{"formula": "SnHg2GeSb4", "sg": "I-4", "xc": "PBEsol+D3(BJ)", "remark": "doubtful: it includes the strain energy of another functional's geometry", "enthalpy of formation [eV per atom]": 0.14}
{"formula": "Y3In3ZrTe8", "sg": "R-3m", "xc": "r2SCAN+SOC", "remark": "doubtful: it includes the strain energy of another functional's geometry", "enthalpy of formation [eV per atom]": -1.13}
{"formula": "InZnAsSe", "sg": "R3m", "xc": "PET-OMat-S (machine-learned potential)", "enthalpy of formation [eV per atom]": -0.43}
{"formula": "CdBa2O3", "sg": "Immm", "xc": "MACE-MPA-0 (machine-learned potential)", "enthalpy of formation [eV per atom]": -2.06}